layer of SiH3 adsorbed on the silicon-terminated (210) face of TiSi (indexed with b < c < a), 0.97 nm² cell by rev-vdW-DF2 → work function at a coverage of 4.1 per nm² 4.29 eV, average QTAIM (Bader) charge per adsorbate at 4.1 nm⁻² -0.46 e, work function at a coverage of 5.1 per nm² 4.59 eV, average QTAIM (Bader) charge per adsorbate at 5.1 nm⁻² -0.36 e, work function at a coverage of 6.2 per nm² 5.00 eV, average QTAIM (Bader) charge per adsorbate at 6.2 nm⁻² -0.32 e
initially clean Ni(110) after adsorption of 17.7 H atoms per nm², 0.68 nm² cell by RPBE//r2SCAN+rVV10 (remark: its electronic state is in doubt; r2SCAN+rVV10 missed its lab check on level shifts) → Φ 5.02 eV, ΔWF vs. unmodified surface 0.71 eV